Crystal	Symmetry	Functional	R2SCAN gap without the coupling [eV]
triclinic C<sub>12</sub>H<sub>7</sub>Br<sub>3</sub>O	P-1	r²SCAN	3.56